{"formula": "hexagonal ZrAuGa", "sg": "P-6m2, hexagonal", "case": "(11-20) facet, 8.7 Å thick film", "xc": "HSE", "electronic density of states near the Fermi level (within about 0.2 eV) [states/eV per atom]": 0.414}
{"formula": "monoclinic WMo10", "sg": "C2/m, monoclinic", "case": "(100) facet, 14.3 Å thick film", "xc": "HSE", "electronic density of states near the Fermi level (within about 0.2 eV) [states/eV per atom]": 0.508}
{"formula": "orthorhombic LaAuInGa2", "sg": "Imm2, orthorhombic", "case": "(100) facet, 8.7 Å thick film", "xc": "N12", "electronic density of states near the Fermi level (within about 0.2 eV) [states/eV per atom]": 0.645}
{"formula": "trigonal Hf2ZrC2N", "sg": "P-3m1, trigonal", "case": "(11-20) facet, 6.5 Å thick film", "xc": "r²SCAN", "electronic density of states near the Fermi level (within about 0.2 eV) [states/eV per atom]": 0.434}